ωB97X-D3(BJ) run on product complex of the gas-phase ligand exchange Ru(Me-amd)2(CO)2 + BH3 → RuH(Me-amd)(CO)2 + BH2N(C(CH3)(NCH3))(CH3), singlet; Me-amd: N,N'-dimethylacetamidinate finished: Ru–N distance (bond broken in the reaction) = 2.13 Å, Ru-N Mayer bond order (bond broken by the reaction) = 0.36, B–H distance (bond broken in the reaction) = 4.10 Å, B-H Mayer bond order (bond broken by the reaction) = 0.02, ruthenium–hydrogen distance for the bond that the reaction forms = 1.60 Å, Mayer bond order for the ruthenium–hydrogen bond established in the course of the reaction = 0.91
ωB97X-D3(BJ) run on gaseous Ru(NMe2)2⁻, quartet, anion of: bis(dimethylamido)ruthenium (remark: a ground state's spin is unsure) finished: Ru–N distance (center to ligand) = 2.013 Å, N–Ru–N angle = 180 degrees